DFT results

When GeSi2N4 in No. 6 (under uniaxial strain of +1.5% in the [100] direction) is calculated with GFN1-xTB (tight binding), the reciprocal of the direction-averaged inverse hole effective mass is 1.944 mₑ, the energy difference ΔE with respect to the unstrained lattice is 1.307 meV atom⁻¹ and the σ (uniaxial, tension positive) is 2.420 GPa.
When A-type yttrium oxide (under 10 GPa) is calculated with PBE+SOC, the reciprocal of the direction-averaged inverse hole effective mass is 0.886 mₑ.
When Cd3ZnTe2Se2 in No. 35 (under biaxial strain of +1% in the (010) plane) is calculated with PBE, the reciprocal of the direction-averaged inverse hole effective mass is 0.137 mₑ, the energy difference ΔE with respect to the unstrained lattice is 1.164 meV atom⁻¹ and the ⟨σ_∥⟩ (tension positive) is 0.707 GPa.
We ran GLLB-SC on GeSi3O8 in No. 81 (uniaxial ε_[100] = +3%, ε_⊥ = 0) (remark: doubtful) and found that its reciprocal of the direction-averaged inverse hole effective mass is 4.973 mₑ.
We ran PBEsol on β-Si3N4 in P63/m (+3% shear strain between [11-20] and [1-100]) and found that its reciprocal of the direction-averaged inverse hole effective mass is 1.015 mₑ, its energy difference ΔE with respect to the unstrained lattice is 3.228 meV atom⁻¹ and its shearing stress (τ) is 3.300 GPa.
When CdZn4Te5 in No. 119 is calculated with r2SCAN, the reciprocal of the direction-averaged inverse hole effective mass is 0.223 mₑ.
We ran WC on Cd2Zn3S5 in No. 160 (-3% biaxial strain parallel to (11-20), zero out-of-plane strain) and found that its reciprocal of the direction-averaged inverse hole effective mass is 0.463 mₑ, its energy difference ΔE with respect to the unstrained lattice is 21.79 meV atom⁻¹ and its ⟨σ_∥⟩ (tension positive) is -5.831 GPa.
When Ge3Si3N8 in No. 6 (under biaxial strain of -0.75% in the (001) plane) is calculated with r2SCAN (remark: doubtful), the reciprocal of the direction-averaged inverse hole effective mass is 1.466 mₑ.
When SiGe3O8 in No. 12 is calculated with rev-vdW-DF2, the reciprocal of the direction-averaged inverse hole effective mass is 1.357 mₑ.
When Ga2AlAs3 in No. 156 is calculated with PBE, the reciprocal of the direction-averaged inverse hole effective mass is 0.119 mₑ.
When sodium bismuth titanate in No. 99 (under biaxial strain of +1.5% in the (001) plane) is calculated with PW91 (remark: doubtful), the reciprocal of the direction-averaged inverse hole effective mass is 1.581 mₑ.
We ran PBEsol on HgZn5Se6 in No. 6 (+2% biaxial strain parallel to (001), zero out-of-plane strain) and found that its reciprocal of the direction-averaged inverse hole effective mass is 0.155 mₑ, its energy difference ΔE with respect to the unstrained lattice is 7.689 meV atom⁻¹ and its ⟨σ_∥⟩ (tension positive) is 2.683 GPa.
We ran PBEsol on α-Ga2O3 in R-3c (+1% uniaxial strain along [0001]) and found that its reciprocal of the direction-averaged inverse hole effective mass is 1.311 mₑ, its energy difference ΔE with respect to the unstrained lattice is 0.779 meV atom⁻¹ and its σ (uniaxial, tension positive) is 2.806 GPa.
We ran PBEsol on AlGa2P3 in No. 119 and found that its reciprocal of the direction-averaged inverse hole effective mass is 0.252 mₑ.
We ran LDA (VWN) on LuInGa2O6 in No. 146 (remark: doubtful) and found that its reciprocal of the direction-averaged inverse hole effective mass is 2.512 mₑ.
When Na3RbF4 in No. 74 (ordering with Imma symmetry, 50% of pairs unlike) is calculated with PBE+D3 (remark: doubtful), the reciprocal of the direction-averaged inverse hole effective mass is 1.717 mₑ and the highest Gamma-point phonon wavenumber of the calculated cell is 386.4 cm-1.
We ran PBEsol on zinc-blende beryllium sulfide and found that its reciprocal of the direction-averaged inverse hole effective mass is 0.452 mₑ.
We ran PBE on KLuZr2O6 in No. 25 (remark: doubtful) and found that its reciprocal of the direction-averaged inverse hole effective mass is 2.626 mₑ.
We ran PBEsol on a sheet of InGaSe2 (remark: doubtful) and found that its reciprocal of the direction-averaged inverse hole effective mass is 2.959 mₑ.
We ran GLLB-SC on open-framework Si (Si24) in Cmcm (at 6 GPa) and found that its reciprocal of the direction-averaged inverse hole effective mass is 0.316 mₑ. Experimentally, Si (phase not stated) at ambient pressure has a hole mass of 0.16 m_e (lowest hole mass).
We ran PBE on ScGaMgO4 in No. 160 (remark: doubtful) and found that its reciprocal of the direction-averaged inverse hole effective mass is 1.481 mₑ.
We ran LDA on W3MoSe8 in P-6m2 and found that its reciprocal of the direction-averaged inverse hole effective mass is 0.943 mₑ.
We ran r2SCAN on MgCdZn2S4 in No. 156 and found that its reciprocal of the direction-averaged inverse hole effective mass is 0.592 mₑ.
We ran PW91 on Y2ScAlO6 in No. 123 and found that its reciprocal of the direction-averaged inverse hole effective mass is 0.845 mₑ.